Calculated properties

crystal; space group; case; theory; remark; result
Gd2CoAl4Ge2; I4/mmm; -; DFT-HSE06; -; "density of states N(E) averaged over approximately E_F ± 0.2 eV 0.199 states/eV per atom; DOS spin polarization near E_F -3.22 %; maximum spin magnetic moment on a single atom 7.111 μ_B"
La2Sc3; R-3m; (11-20) surface, 6.8 Å film; DFT-PBEsol; -; density of states N(E) averaged over approximately E_F ± 0.2 eV 1.621 states/eV per atom
Co4Fe; R-3m, #166; -; BEEF-vdW; -; "density of states N(E) averaged over approximately E_F ± 0.2 eV 1.085 states/eV per atom; DOS spin polarization near E_F -74.37 %; maximum spin magnetic moment on a single atom 2.636 μ_B"
Ag2Si2Yb(100) slab; I4/mmm, #139; film 6.2 angstroms in thickness; DFT-PBEsol; -; density of states N(E) averaged over approximately E_F ± 0.2 eV 1.904 states/eV per atom
Ag8Cu; -; (001) thin film, ~11 Å thick ({311} of the parent cubic lattice), outermost Ag replaced by Hg; DFT-r2SCAN; -; density of states N(E) averaged over approximately E_F ± 0.2 eV 0.259 states/eV per atom
NiPdSn4(101) slab; P4/mmm, #123; film 7.3 angstroms in thickness; DFT-HSE06; -; density of states N(E) averaged over approximately E_F ± 0.2 eV 0.373 states/eV per atom
ClN2Sr2(010) slab; C2/c, #15; film 4.1 angstroms in thickness; DFT (LDA); -; density of states N(E) averaged over approximately E_F ± 0.2 eV 0.430 states/eV per atom
GeHfIr; P63mc, #186; -; DFT-HSE06; -; density of states N(E) averaged over approximately E_F ± 0.2 eV 0.486 states/eV per atom
BaIr2Sn2; Fddd, #70; -; DFT-PBEsol; -; density of states N(E) averaged over approximately E_F ± 0.2 eV 0.645 states/eV per atom
Ge2PtTi(010) slab; Pmc21, #26; film 6.4 angstroms in thickness; r2SCAN+rVV10; -; density of states N(E) averaged over approximately E_F ± 0.2 eV 0.550 states/eV per atom
As2SSc3; Immm, #71; -; AM05; -; density of states N(E) averaged over approximately E_F ± 0.2 eV 0.303 states/eV per atom
Rh7Co2; P-31m; (0001) surface, 12.8 Å film; optB86b-vdW; not the ground state; "density of states N(E) averaged over approximately E_F ± 0.2 eV 1.544 states/eV per atom; DOS spin polarization near E_F -4.67 %; maximum spin magnetic moment on a single atom 1.856 μ_B"